| compound | space group | case | method | remark | result |
|---|---|---|---|---|---|
| amorphous 1:2:1 indium-gallium-zinc oxide | - | In atom (with a share of the trapped electrons; neighbours O at 2.12, 2.15, 2.19 and 2.29 Å; nearest metal Ga at 2.53 Å; 1.76 Å from the defect) at an O vacancy holding one H (charge -1; as H on metal; the missing O was bonded to 1 In, 2 Ga and 1 Zn; nearest metals Ga at 1.6 Å, In at 1.8 Å, Ga at 2.1 Å, Zn at 2.6 Å and Zn at 3.6 Å) | r2SCAN meta-GGA | such values missed their lab check, which had only other elements; a learned potential made the glass; metals trap two of the electrons, and in HSE06 such forms are almost never as stable as charge +1 | ¹¹⁵In quadrupole coupling C_Q (eQV_zz/h) -258 MHz; EFG tensor asymmetry 0.79 |
| nitrided SiO2 on the polar faces of 4H-SiC | - | C atom (bonded to 1 C at 1.67 Å and 4 Si at 1.78 to 1.89 Å; 1.7 Å from the defect's centre; 1.7 Å into the 4H-SiC from the interface at the Si face (0001) of 4H-SiC) at a C dangling bond (backed by three Si, a C adatom over a second-layer C) (charge +1; at the interface at the Si face (0001) of 4H-SiC) in a stack | PBEsol ΔSCF on HSE06 geometries | atoms' shifts narrowly missed their lab check; one small model of the interface | change in the same atom's C 1s binding energy on introducing the defect 2.16 eV; C 1s core-level shift in the initial-state approximation, with respect to the same atom in the absence of the defect 2.31 eV; contribution of final-state screening to the carbon 1s XPS shift compared with the same atom without the defect -0.15 eV |
| monoclinic ZrO2 | P21/c | C on O's site, charge +2, spin 1, on the O site with 3 Zr at a mean 2.09 Å, about C1 symmetry | DD-PBE0 on HSE06 geometries | this charge is never the stable one; the ground state is unsure | total spin population on the C atoms 1.19 electrons; total spin population on the O atoms 0.52 electrons; total spin population on the Zr atoms 0.29 electrons |
| reaction Ni(CH2CHCH2)Cp(g) + SiH4(g) → NiSi(s) + 8/5 CpH(g) + 11/5 H2(g) | - | - | rev-vdW-DF2 | this method missed its lab check, putting depositions too far uphill | ΔE_el for the reaction -1.42 eV; reaction free energy at 200 °C with each gas at 1 bar -2.51 eV; reaction free energy at 300 °C with each gas at 1 bar -2.72 eV; reaction free energy at 400 °C with each gas at 1 bar -2.92 eV |
| rutile-type TiO2 with 2 substitutional Ba on the Ti sublattice and 2 vacancies on the O sublattice per 8-formula-unit cell | - | lowest arrangement found, stress-free, space group Ima2, the ideal rutile cell's axes a ≤ b | DFT (PBEsol) | not checked against measurements; the rutile cell is probably only metastable; the rutile cell is partly reconstructed; functionals give different space groups | a 4.871 Å; cell length b 4.871 Å; c-axis length 3.427 Å; volume per formula unit 38.93 Å3; greatest deviation of any interaxial angle from 90° 16.8 ° |
| amorphous InGaZnO4 | - | O atom (bonded to 1 In, 1 Ga and 1 Zn; 3.16 Å from the defect) at an O vacancy (charge +2; the missing O was bonded to 1 In, 1 Ga and 1 Zn; nearest metals Zn at 2.3 Å, In at 2.6 Å, Ga at 2.7 Å, Zn at 3.2 Å and In at 3.4 Å) | r2SCAN meta-GGA | not checked against measurements; a learned potential made the glass; without the cell's charged background, about 0.2 eV higher per unit of positive charge; with the core hole its sign may differ | initial-state chemical shift of the O 1s binding energy from its mean in the defect-free film 0.04 eV; initial-state ΔBE(O 1s) vs. the same atom without the defect 0.15 eV |
| (111)-oriented CaF2 surface | - | reaction CaCl* + F* + HCl(g) → CaCl2* + HF(g) at a top Ca atom (originally bonded to 7 F), 1.52 nm² surface cell | r2SCAN+rVV10 | not checked against measurements | ΔE of ligand uptake -0.10 eV |
| CaRhIn | Pnma | r2SCAN structure, axes b < a < c | PBEsol + Boltzmann transport with a constant mean free path | not checked against measurements | transverse ordinary magnetoresistance Δρ/ρ_0 (three-axis mean, B × mean free path = 100 T·nm) 3.1 %; transverse ordinary magnetoresistance Δρ/ρ_0 (three-axis mean, B × mean free path = 1000 T·nm) 57 %; longitudinal orbital magnetoresistance Δρ/ρ at Bℓ = 100 T nm, averaged over three axes 1.7 %; longitudinal orbital magnetoresistance Δρ/ρ at Bℓ = 1000 T nm, averaged over three axes 27 % |
| Al7BN8 | Cm, no. 8 | N-site C, chemically ordered alloy, host site 2a with 1 B/3 Al coordination, d_avg = 1.83 Å, Δμ = 0 relative to the pure elements | r2SCAN with HSE06 band edges | not checked against measurements | defect formation enthalpy with the Fermi energy at midgap 3.82 eV; favored charge state for the Fermi level at the gap center -1 e |
| amorphous SiO2 with 4.1 OH per nm² | - | pentanenitrile adsorbed, 1.45 nm² cell | ωB97M-V//r2SCAN+rVV10 | not checked against measurements; one patch of a glass that a learned potential made; the slab has a lower form | adsorption energy for molecular (undissociated) adsorption, negative if favourable -1.25 eV |
| the reaction Al(C2H5)3* + TaF5* → Al(C2H5)3F* + TaF4* on Al-terminated Al3Ta(110) | - | - | harmonic transition-state theory on optB88-vdW//rev-vdW-DF2 | the same calculation in rev-vdW-DF2 missed its lab check on barriers; only an estimate, as no saddle converged; further bonds break past the saddle | log10 of the forward rate constant in site⁻¹ s⁻¹ at 200 °C and unit coverages 11.7; log10 of the forward rate constant in site⁻¹ s⁻¹ at 300 °C and unit coverages 12.0; log10 of the forward rate constant in site⁻¹ s⁻¹ at 400 °C and unit coverages 12.1; log10 of the site-normalized backward rate constant in s⁻¹ at unit coverages, 300 °C 6.7 |
| gas-phase reaction CH3CH(CH3)NCHCHNH → CH3CHCH2 + NHCHCHNH | - | - | r2SCAN-D4//PBE0-D3(BJ) | not checked against measurements | enthalpy change for the reaction at 298 K 99.3 kJ mol⁻¹ |
| wurtzite AlN with La on 8.33% of the cation sites, with the dopants filling whole columns along c | - | stress-free, Al44La4N48 cell | DFT (PBEsol) | not checked against measurements | lattice constant a 3.175 Å; unit-cell parameter c 5.104 Å |
| W-site Ru paired with a neighbouring Se vacancy in free-standing ML 2H-WSe2 | - | - | HSE06 hybrid DFT | - | favoured charge state q for E_F in the middle of the gap 0.00 e; most positive stable charge state 1 e; minimum stable defect charge q_min -1 e |
| transition state of the gas-phase ligand exchange TiCl4 + SiH3N(CH3)2 → Ti(N(CH3)2)Cl3 + SiH3Cl | - | on the singlet surface | ωB97X-D3(BJ) | - | length of the Ti-Cl bond being cleaved 2.48 Å; Mayer bond order of the breaking Ti–Cl bond 0.56; length of the Si-N bond being cleaved 2.03 Å; Mayer bond order of the breaking Si–N bond 0.57; r_Ti–N (forming bond) 2.02 Å; BO_Mayer(Ti–N) of the forming bond 0.72 |
| gas-phase reaction SiI3CH2CHCH2 → SiI2CH2CHCH2 + I | - | - | ωB97M-V//PBE0-D3(BJ) | not checked against measurements | enthalpy change for the reaction at 298 K 288.1 kJ mol⁻¹ |
| freestanding AlN thin film with (0001) orientation and 4 cation layers derived from the wurtzite structure (P63mc) | - | 2×2 supercell, 3 OH⁻ adsorbed on the positive surface and as many H⁺ on the negative surface per 33 Å² cell | r2SCAN+rVV10 | not checked against measurements | mean cation Bader charge Q_B in cation layer 1 from the positively polarised surface 2.44 e; mean cation Bader charge Q_B in cation layer 2 from the positively polarised surface 2.43 e; mean cation Bader charge Q_B in cation layer 3 from the positively polarised surface 2.41 e; mean cation Bader charge Q_B in cation layer 4 from the positively polarised surface 2.41 e |
| sinoite (N2OSi2) | - | defect pair of an O monovacancy and an O monovacancy, charge 0, atom: N with 3 Si at 1.74 to 1.76 Å, 2.6 Å from the defect | PBEsol ΔSCF on r2SCAN geometries | such values missed their lab check | N 1s core-level shift relative to the perfect crystal -0.15 eV |
| an O vacancy with added NH near the interface of amorphous SiO2 on amorphous InGaZnO4 (model 2) | - | 3.2 Å into the amorphous InGaZnO4 from interface 1 | HISS | one site in one model; a nearby site is lower; a lower state of another sort isn't counted; a lower structure may be missing; the passivant doesn't stay bonded at the defect; includes a wider rearrangement of the stack; not checked against measurements | E_bind (>0 = bound) relative to free NH•, charge +2 before and after 2.84 eV; E_bind(NH) (relative to the isolated radical, Fermi energy at the VBM of amorphous InGaZnO4, positive if exothermic) 2.84 eV |
| free pair of neutral fluorine and neon atoms | - | zero of energy at infinitely separated atoms, lowest electronic state obtained | scalar-relativistic LDA | not checked against measurements | interaction potential at an internuclear distance of 0.7 Å 71.66 eV; interaction potential at an internuclear distance of 0.8 Å 43.15 eV; interaction potential at an internuclear distance of 0.9 Å 28.15 eV; interaction potential at an internuclear distance of 1 Å 19.99 eV; interaction potential at an internuclear distance of 1.1 Å 13.55 eV; interaction potential at an internuclear distance of 1.2 Å 8.250 eV |
| an isolated pair of neutral O and Si atoms | - | lowest electronic state found, classical scattering by the repulsive part of the potential, Si striking O at rest, by laboratory energy | scalar-relativistic r2SCAN | not checked against measurements | cross-section for nuclear stopping at an energy of 276 eV 259 eV Å²; cross-section for nuclear stopping at an energy of 827 eV 406 eV Å²; cross-section for nuclear stopping at an energy of 2755 eV 563 eV Å²; cross-section for nuclear stopping at an energy of 8266 eV 665 eV Å² |
| CH3CCH2(ads) → CH2CCH2(ads) + H(ads) on Ni-terminated δ-Ni2Si(100) (axes b < a < c) | - | - | r2SCAN+rVV10//rev-vdW-DF2 | not checked against measurements | ΔE_r (each adsorbed species calculated separately) 0.37 eV |
| an isolated pair of neutral Zr and Sb atoms | - | lowest electronic state found, relative to the separate atoms | scalar-relativistic CCSD(T) | not checked against measurements | interaction potential at an internuclear distance of 0.9 Å 376.0 eV; interaction potential at an internuclear distance of 1 Å 244.9 eV; interaction potential at an internuclear distance of 1.1 Å 164.3 eV; interaction potential at an internuclear distance of 1.2 Å 111.8 eV; interaction potential at an internuclear distance of 1.3 Å 75.75 eV; interaction potential at an internuclear distance of 1.4 Å 51.26 eV |
| layered hexagonal (held flat) GaN with Gd on 8.33% of the cation sites | - | clamped to the wurtzite phase's (0001) plane at -2% biaxial strain, one quasi-random Ga44Gd4N48 cell | r2SCAN+rVV10 | not checked against measurements | energy relative to the wz film 593.9 meV per formula unit |
| MoO(HCl)N on Mo/N-terminated β-Mo2N(001) | - | - | rev-vdW-DF2 | some starts fell apart, so it may be short-lived | q_Bader(ads) -0.96 e; adsorption-induced work function shift Δφ for a surface area of 1.08 nm² per adsorbate -0.61 eV; upper end of the adsorbate's harmonic vibrational spectrum 2291 1/cm |
| hydrogenated amorphous SiC with 42 atomic percent hydrogen (simulated as Si40C44H60) | - | reaction Si-C + HF → Si-F + H-C of one molecule with one Si-C bond, at one 1.9 Å bond picked for a low transition state, with the attacked Si bonded to 4 C, and the leaving C to 4 Si at angles of 86°, 121° and 122° to the bond, with the molecule beside it, before it reacts | r2SCAN+rVV10 | the glass is a bond-switching model | partial charge of the attacked silicon from Bader analysis 2.72 e; net atomic charge of the leaving C from Bader analysis -2.68 e; q_Bader(F of the molecule) -0.80 e; partial charge (Bader) on the transferred H 0.70 e |
| Σ5 (001) twist grain boundary in bcc W | - | - | PBEsol + SOC + Landauer transport | the same calculation in r2SCAN missed its lab check; may not be converged | areal resistance 2.25 fΩ m²; electron reflection coefficient R (mean) 64.7 %; ballistic Landauer conductance per unit area 0.2878 ×10¹⁵ S/m² |
| gas-phase dissociative electron attachment e⁻ + Me2S → CH3SCH2 + H⁻ | - | parent molecule: dimethyl sulfide | ωB97M-V//ωB97X-D3(BJ) | not checked against measurements | thermodynamic energy threshold E_thr at 0 K 3.19 eV |
| single Mn atom on free-standing ML 1T-HfSe2 with a top-bottom Se vacancy pair at the shortest possible separation | - | - | r2SCAN+rVV10 | not checked against measurements; the top is a crossing of two electronic states; the empty opening is metastable; assumes that the spin changes freely | ΔE‡ for passage through the sheet, relative to the landing site 1.43 eV |
| atomic F adsorbed on Mo/Si-terminated tetragonal MoSi2(110) | - | - | RPBE//rev-vdW-DF2 | the same calculation in rev-vdW-DF2 missed its lab check | adsorption energy, with more negative values meaning stronger binding -4.48 eV; formation energy relative to HF(g) and H2(g) -0.80 eV |
| the gas-phase dissociative ionization e⁻ + GaF3(thf) → GaF2(thf) + F⁺ + 2 e⁻ | - | thf: tetrahydrofuran | PBE0-D3(BJ)//ωB97X-D3(BJ) | not checked against measurements | thermodynamic energy threshold E_thr at 0 K 22.86 eV |
| native-oxide model for ruthenium consisting of a disordered RuO2 layer on Ru(0001) with 3.8 OH per square nanometre | - | reaction [C4H12NSi]* + Ru(tmm)(CO)3 → [C4H12NSi]Ru(tmm)(CO)2* + CO (Ru(tmm)(CO)3 = tricarbonyl(trimethylenemethane)ruthenium) at a full inhibitor layer of bis(dimethylamino)dimethylsilane (bound by SiMe2(NMe2)2 + H* → SiC4H12N* + C2H7N; 1.9 per nm²), less one molecule per cell,, at a gas pressure of 10 Pa, in a 1.57 nm² simulation cell | transition-state theory on r2SCAN+rVV10 | not checked against measurements; an unconfirmed saddle; one patch of a glass that a learned potential made; with estimated vibrations | log10(A / s⁻¹) for the reaction from the adsorbed state at 250 °C 12.4; common logarithm of the forward reaction rate coefficient (per second, from the adsorbed state) at 250 °C -7.1 |